Calculated properties

| Compound | Space group | Theory | Result |
|---|---|---|---|
| Mg$_3$In | R$\bar{3}$m, no. 166 | PBE | ρ$_{calc}$ 3.42 g cm⁻³; signed distance to the hull of all other phases (positive above) -16 meV per atom; cohesive energy 1.79 eV atom⁻¹; density of states at the Fermi level 0.43 per eV per atom |
| CaSbF$_7$ | P4$_2$/m, no. 84 | r2SCAN | ρ$_{calc}$ 2.54 g cm⁻³; signed distance to the hull of all other phases (positive above) 53 meV per atom; cohesive energy 4.22 eV atom⁻¹ |